Calculated properties

rev-vdW-DF2 gives CoH(PF3)3* → Co(PF3)3* + H* on Co/Si-terminated CoSi2(110) a Co-H distance in the transition state (breaking bond) of 2.17 Å, a magnitude of the transition state's imaginary frequency (rigid slab) of 500 cm-1, a net Bader charge on the adsorbate in the transition state of -0.36 e and a zero-point correction to the forward barrier of -0.06 eV.